First-principles data

Zr6AgTe2 in P-62m by r²SCAN (remark: metallic, and in good metals electrons carry most of the heat) => bulk modulus divided by modulus of rigidity 2.27, longitudinal elastic wave velocity (v_l) 4.94 km/s, shear sound velocity 2.60 km/s, average sound velocity 2.91 km/s, Debye temperature θ_D 308 K, minimum lattice thermal conductivity κ_min 0.71 W/mK
InMoOF₂ in P4/mmm by r²SCAN+U shifted to the HSE06 gap => refractive index n (λ → ∞) 2.32, high-frequency dielectric constant 5.39, refractive index at a wavelength of 589 nm 2.61, optical birefringence (λ → ∞) 0.273, 589 nm birefringence 0.221, direct-transition absorption onset at α = 1 × 10⁴ cm⁻¹ 2.14 eV